SnSiSSe<sub>3</sub>, 2D slab | DFT-PBEsol | wavenumber of the lowest-lying optical phonon at the Brillouin zone centre (negative if imaginary) 87.15 cm⁻¹
ordered Zr<sub>0.5</sub>Ti<sub>0.5</sub>O<sub>2</sub> (space group Cm, monoclinic), +1% biaxial strain in the (001) plane | PET-OMat-S+D3(BJ) (machine-learned potential) (remark: doubtful) | V/N 13.7 Å³ per atom